First-principles data

optB88-vdW//r2SCAN+rVV10 gives the reaction [C4H8O]* + Ru(PhEt)(Et-chd) → [C4H8O]Ru(PhEt)* + Et-chd (Ru(PhEt)(Et-chd) = (1-ethyl-1,4-cyclohexadiene)(ethylbenzene)ruthenium) at a full inhibitor layer of butanal (bound by butanal → C4H8O*; 0.9 per nm²) on a-Si3N4 with an areal density of 4.3 per nm² for NH2 and 4.3 per nm² for NH (1.16 nm² cell) (remark: not checked against measurements; a spectator ligand has slipped on or left its metal; from a constrained structure, not a true saddle; its edge-sharing tetrahedra may be unusually reactive; one patch of a glass that a learned potential made; the constraint may raise the top; the slab has a lower form) a transition-state energy (relative to the separated reactants) of 2.30 eV and an activation barrier (from the adsorbed state) of 3.60 eV. ωB97X-D3(BJ) predicts that an intermediate of the gas-phase silylation Pt(CH3)2(cod) + SiH4 → Pt(SiH3)(CH3)(cod) + CH4 (singlet, whose only reacting bonds are the old Pt-C and the new Pt-Si; cod: 1,5-cyclooctadiene) has a Pt-C distance (bond that the reaction breaks) of 2.08 Å, a Pt-C Mayer bond order (bond that the reaction breaks) of 0.92, a H-Si distance (bond that the reaction breaks) of 2.69 Å, a H-Si Mayer bond order (bond that the reaction breaks) of 0.06, a Pt-Si distance (bond that the reaction forms) of 2.30 Å and a Pt-Si Mayer bond order (bond that the reaction forms) of 0.94. TASK on r2SCAN geometries predicts that heavily doped SiGe (F-43m) with 3.12% substitution of Si by Sb ([Sb] = 7.3×10²⁰ cm⁻³) (ordered alloy, periodic array of neutral dopants, at the undoped r2SCAN lattice, no spin-orbit coupling) (remark: not checked against measurements) has a number of free electrons per dopant of 1. RPBE gives iron on a lattice site (FeCu) in Cu a local moment on the solute of 2.8 μB and a change in the total moment from the defect of 2.8 μB. harmonic transition-state theory on optB88-vdW//rev-vdW-DF2 predicts that the formation of MoO(NH2)* and H* from Mo(NH2)(OH)* on the Mo/N-terminated β-Mo2N(001) slab (remark: the same calculation in rev-vdW-DF2 missed its lab check on barriers) has a log10 of the backward rate constant in s⁻¹ (300 °C, per site at unit coverages) of -0.6. RPBE gives a vacancy (VMo) in Mo (in the lowest form on its migration path) (remark: the same calculation in PBEsol missed its lab check) a relaxation volume of -5.6 Å³. HSE06 on r2SCAN+rVV10 geometries gives Pca2₁ HfO2 with 6.25% Ti on the cation sites ((111) film at +2% biaxial strain, one quasi-random Hf30Ti2O64 cell, uniform polarization reversal with oxygen crossing the cation planes, through Pbcm) (remark: not checked against measurements) a switching barrier of 205.0 meV per formula unit. PBE0-D3(BJ)/SMD//B3LYP-D4 with no outer waters gives the aqueous conversion of [Fe(NO3)2(H2O)4]⁺ (octahedral, sextet, ligand bound by 2 O) to [Fe(NO3)2(H2O)3]⁺ (pentagonal bipyramidal, sextet, ligand bound by 4 O) (balanced by liquid water; ligand, in any protonation state: nitrate) (remark: not checked against measurements) a standard Gibbs energy change at 25 °C of -17.2 kJ/mol. LAK on r2SCAN geometries predicts that an In atom (neighbours O at 2.07, 2.08, 2.14, 2.27 and 2.29 Å; nearest metal Ga at 3.00 Å; 5.42 Å from the defect) at an O vacancy (charge +1; the missing O was bonded to 2 In, 1 Ga and 1 Zn; nearest metals Ga at 1.8 Å, Zn at 1.9 Å, In at 2.7 Å, In at 2.8 Å and Zn at 3.3 Å) in a-In–Ga–Zn–O with cation ratio In:Ga:Zn = 2:1:2 (remark: not checked against measurements; a learned potential made the glass; the isotropic part lacks core polarization; this form is never the stable one in HSE06) has an isotropic ¹¹⁵In hyperfine coupling of 28.4 MHz, a principal ¹¹⁵In hyperfine value (smallest in size) of 27.7 MHz, a principal ¹¹⁵In hyperfine value (middle in size) of 28.2 MHz and a principal ¹¹⁵In hyperfine value (largest in size) of 29.2 MHz. HSE06 (relaxed in HSE06) + transition-state theory with r2SCAN prefactors predicts that a-In-Ga-Zn-O (In:Ga:Zn = 5:1:6) containing an H_i defect (162-atom sample no. 1) (remark: a learned potential made the glass; the activation energy is too high, to judge by measurements) has a log10 of the defect's diffusivity in cm²/s (charge +1, at 100 °C) of -15.9, a log10 of the defect's diffusivity in cm²/s (charge +1, at 200 °C) of -12.8, a log10 of the defect's diffusivity in cm²/s (charge +1, at 300 °C) of -10.8 and a log10 of the defect's diffusivity in cm²/s (charge +1, at 400 °C) of -9.3. HSE06 on r2SCAN geometries gives a Zn atom (bonded to 4 O; 2.47 Å from the defect) at an O vacancy holding one H (charge +1; as H on metal; the missing O was bonded to 2 In and 2 Zn; nearest metals Zn at 1.7 Å, In at 2.5 Å, In at 2.7 Å, Zn at 2.8 Å and Ga at 3.1 Å) in a-In–Ga–Zn–O with cation ratio In:Ga:Zn = 5:1:3 (remark: such values missed their lab check; a learned potential made the glass; includes a lasting rearrangement of the glass) a quadrupole coupling C_Q of ⁶⁷Zn of 24.1 MHz. PBE0-D3(BJ)/SMD//B3LYP-D4 gives the aqueous cleavage of the Si-Cl bond of SiCl(OH)2-Cl by HF2⁻ (3 further explicit waters, etchant at 1 mol/L, associative path) (remark: this method missed its lab check) a Gibbs energy barrier at 25 °C (largest rise from the reactants or any minimum reached first) of 39.0 kJ/mol and a log10 of the Eyring rate per bond in s⁻¹ (25 °C, 1 mol/L of etchant) of 6.0. rev-vdW-DF2 with HSE06 band edges predicts that interstitial P in ferroelectric LiTaO3 in R3c (with the pure elements as reservoirs) (remark: a lower state may be missing; an unsure finite-size correction; not checked against measurements) has a formation energy with Fermi level in mid gap of -0.68 eV and a most stable charge with Fermi level in mid gap of 5 e. RPBE on rescaled rev-vdW-DF2 geometries gives the Sb_Ni substitutional defect 4.4 Å beneath the Ni-terminated (100) surface of δ-Ni2Si (axes b < a < c) (remark: the same calculation in rev-vdW-DF2 missed its lab check on pure metals; the clean slab may be magnetic; run without spin, though it may be magnetic) a substitution energy (Sb taken from gaseous SbH3 minus 3/2 H2, Ni returned to ferromagnetic solid Ni) of 2.59 eV. r²SCAN predicts that a fluorine–nitrogen defect pair (FO–NO) in ordered Hf0.5Zr0.5O2 in Pc (polar orthorhombic phase, Hf and Zr in alternate (001) planes, charge 0, on the O site with 2 Zr at 2.04 to 2.16 Å and 1 Hf at 2.13 Å and the O site with 2 Hf at 2.12 to 2.24 Å and 2 Zr at 2.15 to 2.26 Å) (remark: such values missed their lab check, which had only other elements; the frozen core may make Hf's shifts 10 to 20% too large) has an initial-state Hf 4f binding-energy shift from the perfect crystal (one atom 1.8 Å from the defect's centre) of -0.10 eV and an initial-state Hf 4f binding-energy shift from the perfect crystal (one atom 3.2 Å from the defect's centre) of -0.23 eV. r2SCAN+rVV10 gives Pca2₁ Hf0.5Zr0.5O2 with 6.25% Ti on the cation sites ((111) film at -3% biaxial strain, one quasi-random Hf15Zr15Ti2O64 cell) a volume per cation site of 32.03 Å³, a mean polar displacement of the anions from their fluorite sites of 0.309 Å and a mean in-plane stress (positive if tensile) of -13.5 GPa. BEEF-vdW on rescaled rev-vdW-DF2 geometries gives H ingress at the Al-terminated (110) face of Al3Ti (1.4 H atoms/nm², from its most stable site up to 2.15 Å deep to that 2.15 to 4.3 Å deep) (remark: not checked against measurements) an overall barrier (without zero-point energy) of 0.18 eV. B2GP-PLYP-D3(BJ)//ωB97X-D3(BJ) predicts that the gas-phase dissociative ionization e⁻ + AlH(tBu) → AlH⁺ + tBu + 2 e⁻ (remark: not checked against measurements) has a thermochemical threshold energy at 0 K of 9.54 eV. r2SCAN + SOC + Boltzmann transport with a constant mean free path gives SrAlSi in P-6m2 (r2SCAN structure) (remark: not checked against measurements) a transverse orbital magnetoresistance Δρ/ρ (averaged over three axes, with field times mean free path at 100 T nm) of 0.48 %, a transverse orbital magnetoresistance Δρ/ρ (averaged over three axes, with field times mean free path at 1000 T nm) of 24 %, a longitudinal orbital magnetoresistance Δρ/ρ (averaged over three axes, with field times mean free path at 100 T nm) of 0.24 % and a longitudinal orbital magnetoresistance Δρ/ρ (averaged over three axes, with field times mean free path at 1000 T nm) of 12 %. r2SCAN+rVV10 predicts that the reaction H* + H* → H2(g) (recombinative desorption) at the two atoms of the upper terrace's last dimer (Ge-H and Ge-H) on rebonded SB-stepped Si(001)-2×1 surface (otherwise bare) (4.73 nm² cell) (remark: the steps were kept buckled, though a level form with spins is lower in some methods) has a H-H distance at the transition state (a bond that the reaction forms) of 0.96 Å, a Ge-H distance at the transition state (a bond that the reaction breaks, shorter of two) of 1.82 Å, a Ge-H distance at the transition state (a bond that the reaction breaks, longer of two) of 1.93 Å and a lower bound on the transition state's imaginary frequency of 922 cm-1. HSE gives freestanding monolayer β-antimonene with one adsorbed Cl atom (remark: such values missed their lab check) a transition level above valence band (+1/0) of 0.37 eV, a transition level below conduction band (+1/0) of 1.43 eV, a transition level relative to the vacuum level (+1/0) of -4.87 eV, a transition level above valence band (0/-1) of 0.75 eV, a transition level below conduction band (0/-1) of 1.05 eV and a transition level relative to the vacuum level (0/-1) of -4.49 eV. r²SCAN gives polar orthorhombic (Pca21) HfO2 with Sc on 3.12% of the cation sites and F on 1.56% of the anion sites (stress-free, one quasi-random Hf31ScO63F cell) a mean static permittivity (at fixed strain) of 21.4, a static permittivity along the long axis a (at fixed strain) of 19.0, a static permittivity along b (at fixed strain) of 23.1 and a static permittivity along the polar axis c (at fixed strain) of 21.9. PBEsol on HSE06 geometries gives a substitutional boron impurity at the germanium site (BGe) in α-quartz GeO2 in P3121 (charge +1, spin 1, about C1 symmetry, nucleus: Ge with 4 O at 1.73 to 1.81 Å, 3.35 Å from the atom with the most spin) (remark: a lower, rearranged state exists; the isotropic part lacks core polarization) an isotropic ⁷³Ge hyperfine coupling a of 4.69 MHz and an axial ⁷³Ge hyperfine coupling b (A∥ = a + 2b) of -0.04 MHz. HSE06 on r2SCAN geometries gives an In atom (bonded to 6 O; 2.53 Å from the defect) at an O vacancy holding two H (charge +2; as one H on metal and a hydroxyl; the missing O was bonded to 4 In; nearest metals In at 2.0 Å, In at 2.1 Å, In at 2.7 Å, In at 2.8 Å and In at 3.8 Å) in amorphous In2O3 (a-In2O3) (remark: such values missed their lab check, which had only other elements; a learned potential made the glass) a quadrupole coupling C_Q of ¹¹⁵In of 223 MHz.